First-principles data

r2SCAN predicts that a (20-1)-oriented surface of Ir5Mn (P2/m) has a surface energy of 2.39 J/m².

r²SCAN+rVV10 predicts that a (011)-oriented surface of RbSb2Se4 (P-1) has a surface energy of 0.25 J/m².

r2SCAN gives the (001) surface of TiNbAs (Pnma) a surface energy of 1.76 J/m².

r2SCAN predicts that a (001)-oriented surface of GeIrY2 (P21/m) has a surface energy of 1.16 J/m².

r2SCAN predicts that a (111)-oriented surface of Ca2Pd6Sb (C2/m) has a surface energy of 1.14 J/m².

r2SCAN predicts that a (001)-oriented surface of orthorhombic SbZn has a surface energy of 0.37 J/m².

r2SCAN gives a (101)-oriented surface of Cl40MgTl24Zn7 (I-4m2) a surface energy of 0.18 J/m².

r2SCAN gives the (170) surface of Hf2CuSi4 (Cmcm) a surface energy of 1.75 J/m².

r2SCAN gives a (11-20)-oriented surface of In2Pd3Sr (P6/mmm) a surface energy of 1.14 J/m².

r²SCAN+rVV10 predicts that a (101)-oriented surface of BiLa3Rh (Pnma) has a surface energy of 0.85 J/m².

r²SCAN+rVV10 predicts that a (111)-oriented surface of Cd2CuInS4 (I-42m) (remark: may be polar) has a surface energy of 0.79 J/m².

RPBE gives a (11-21)-oriented surface of BiKZn (P-6m2) a surface energy of 0.23 J/m².

r2SCAN gives the (11-21) surface of Al3SiCN3 (P3m1) (remark: may be polar) a surface energy of 2.98 J/m².

r2SCAN predicts that a (100)-oriented surface of BLiMgN2 (I-4m2) has a surface energy of 0.77 J/m².

r2SCAN predicts that a (101)-oriented surface of Al9Ir2La (I41/amd) has a surface energy of 1.13 J/m².

r2SCAN predicts that a (001)-oriented surface of Al7BiIn24N32 (P1) has a surface energy of 1.39 J/m².

r2SCAN predicts that the (001) surface of DyNiSi2 (Cmcm) (no spin) has a surface energy of 1.50 J/m².

r2SCAN gives a (111)-oriented surface of MnPt2Sc (Pmmm) a surface energy of 1.59 J/m².

r2SCAN predicts that the (11-20) surface of Mg5CdS6 (P31m) has a surface energy of 0.60 J/m².

PBEsol gives a (110)-oriented surface of B2N4Nd3 (Immm) a surface energy of 1.22 J/m².

r²SCAN+rVV10 predicts that a (100)-oriented surface of C6H8N4S (C2/c) has a surface energy of 0.15 J/m².

r²SCAN+rVV10 gives a (010)-oriented surface of wurtz-kesterite Li2S4SnZn a surface energy of 0.46 J/m².

r2SCAN predicts that a (110)-oriented surface of Ga16MoSe32Te7 (I4/m) has a surface energy of 0.23 J/m².

r2SCAN predicts that a (111)-oriented surface of C3N2Zr8 (C2/m) has a surface energy of 2.13 J/m².

PBEsol gives the (001) surface of Sc2CoSi2 (C2/m) (no spin) a surface energy of 1.67 J/m².

r2SCAN gives a (11-2)-oriented surface of CCd8Cu16S8Se24Si7 (Cm) a surface energy of 0.44 J/m².

r²SCAN+rVV10 gives a (310)-oriented surface of S4Sc2Zn (Fd-3m) a surface energy of 0.90 J/m².

r2SCAN predicts that a (0001)-oriented surface of S2ScTl (P63/mmc) (remark: may be polar) has a surface energy of 0.80 J/m².

r2SCAN gives the (22-1) surface of Pb8In15SbO40 (Cm) a surface energy of 0.69 J/m².

r2SCAN gives a (0001)-oriented surface of FeIr3Sm2 (R-3m) a surface energy of 1.92 J/m².

r2SCAN predicts that a (311)-oriented surface of OSc4Sn (C2/c) (remark: perhaps lowered by a distortion) has a surface energy of 1.29 J/m².

r2SCAN gives the (100) surface of Sc5Ge4 (Cmce) a surface energy of 1.22 J/m².